First-principles data

Rb2NaZnF6 [Fm-3m, cubic] was studied in r2SCAN meta-GGA, where its mean atomic volume equals 15 Å³/atom. Within DFT (PBEsol), MgTiNi4 [F-43m, cubic] is found to have a ΔEf of -0.3 eV per atom. Within SevenNet-0 (machine-learned potential), Pt3O8 [R-3] is found to have a ΔEf of -0.2 eV per atom. Within r2SCAN meta-GGA, CdSe [Fm-3m] (at 0.5 GPa) is found to have a cell parameter a of 5.678 Å, a density of 6.946 g/cm³, a ⟨dNN⟩ of 2.839 Å, a minimum distance from Se to its nearest neighbors of 2.839 Å, a maximum first-shell bond length around selenium of 2.839 Å and a relative volume variation of -0.711 %. When CdSe (hexagonal, P63mc) at ambient pressure is measured, the density is 5.67 g/cm³. Ag3AuTeSe [R3, rhombohedral] (-1.6% equibiaxial strain in (0001)) was studied in HSE06 hybrid DFT, where its lowest ω_opt(Γ) (< 0 if imaginary) equals 47.49 cm-1. Ag3Al5 [Pmm2, orthorhombic] was studied in HSE06 hybrid DFT (remark: doubtful: it includes the strain energy of another functional's geometry), where its ΔEf equals 0.0 eV per atom. Within SevenNet-0 (machine-learned potential), Au5In [P-62m, hexagonal] (remark: doubtful: it relaxed to a cell whose proportions differ from the given one's by over 8%) is found to have a lowest ω_opt(Γ) (< 0 if imaginary) of 29.25 cm-1. Within DFT (PBEsol), MgZn4STe4 [I-4] is found to have a B0 of 51 GPa. Within HSE06 hybrid DFT, Nb2W3Mo4 [P-3m1] (remark: without LO-TO splitting) is found to have a maximum zone-center phonon frequency (no LO-TO splitting) of 261 cm-1. BSiPN4 [R3] (+3% biaxial strain in the (10-10) plane) was studied in DFT (PBEsol), where its lowest ω_opt(Γ) (< 0 if imaginary) equals 229.2 cm-1, its mean high-frequency relative permittivity equals 3.868 and its polarization-averaged long-wavelength refractive index equals 1.967. Within PET-OMat-S (machine-learned potential), BaCaCu2P2 [P-3m1, trigonal] is found to have a ΔEf of -0.8 eV per atom. ZrPtS3Te [P3m1, trigonal] was studied in rVV10, where its C33 equals 39.63 GPa, its C44 equals 10.27 GPa and its Voigt-Reuss-Hill Poisson ratio ν_VRH equals 0.280. CaMgGe [F-43m, cubic] was studied in r2SCAN+D3(BJ), where its theoretical E_gap equals 0.9 eV. ThNF [R-3m, rhombohedral] (+0.75% equibiaxial strain in (0001)) was studied in r2SCAN meta-GGA (remark: without LO-TO splitting), where its maximum zone-center phonon frequency (no LO-TO splitting) equals 563 cm-1. BeGeAs2 [I-42d, tetragonal] was studied in HISS, where its mean atomic volume equals 19 Å³/atom. Nb4Rh4Sn3Sb [P-43m] (+0.5% biaxial strain in the (111) plane) was studied in r2SCAN meta-GGA, where its mean atomic volume equals 20 Å³/atom. In5Sb3Te3 [Pmm2, orthorhombic] was studied in PET-MAD-S 1.6 (machine-learned potential) (remark: without LO-TO splitting), where its maximum zone-center phonon frequency (no LO-TO splitting) equals 187 cm-1. Mg6Ir2Rh [P-3m1] was studied in SCAN, where its ΔEf equals -0.4 eV per atom. Within HSE03, TaIrSi2 [Pmc21, orthorhombic] is found to have a density of states N(E) averaged over approximately EF ± 0.2 eV of 0.208 states/eV per atom. CuAlTe2 [I-42d, tetragonal] (-2.4% biaxial (001) strain at constant perpendicular cell length) was studied in optB86b-vdW+U, where its strain energy per atom equals 11.72 meV per atom and its mean biaxial stress (tension positive) equals -2.971 GPa. Within HSE06 hybrid DFT, TaNb3N4 [Cm, monoclinic] is found to have a mean atomic volume of 11 Å³/atom. Within HSE06 hybrid DFT, Cs2TeS2 [Cmc21, orthorhombic] is found to have a ΔEf of -0.9 eV per atom. Hf3Ti3Fe4Ni2 [I4/mmm] was studied in HSE06 hybrid DFT, where its density of states N(E) averaged over approximately EF ± 0.4 eV equals 0.473 states/eV per atom and its highest Γ-point phonon frequency of the simulation cell equals 276.4 cm-1. Within r2SCAN meta-GGA, MgIn4As4Se [R3m, rhombohedral] is found to have a ΔEf of -0.6 eV per atom. ZrAuGa [F-43m] was studied in r2SCAN+rVV10, where its mean atomic volume equals 20 Å³/atom. BaSrSc4In2Ga2 [Amm2, orthorhombic] was studied in DFT (PBEsol), where its lowest ω_opt(Γ) (< 0 if imaginary) equals 53.98 cm-1. BeZn3Se4 [Pm] was studied in DFT (PBEsol), where its lowest ω_opt(Γ) (< 0 if imaginary) equals 54.16 cm-1, its mean high-frequency relative permittivity equals 6.925 and its polarization-averaged long-wavelength refractive index equals 2.632. LiHfRhSi [F-43m, cubic] was studied in DFT (PBEsol) (remark: without LO-TO splitting), where its maximum zone-center phonon frequency (no LO-TO splitting) equals 436 cm-1. Within r2SCAN+SOC, In2B3P2Sb3 [Imm2, orthorhombic] (cell parameters taken from In2B3As2Sb3) is found to have a density of states N(E) averaged over approximately EF ± 0.2 eV of 0.173 states/eV per atom. Ru2PtNi [Pmm2, orthorhombic] was studied in DFT-LDA (remark: doubtful: it includes the strain energy of another functional's geometry), where its ΔEf equals 0.0 eV per atom. Y3InO [Pm-3m, cubic] was studied in DFT-LDA, where its ΔEf equals -1.7 eV per atom. Nb2O2IBr3 [P1, triclinic] was studied in HISS, where its theoretical Eg^dir equals 2.362 eV.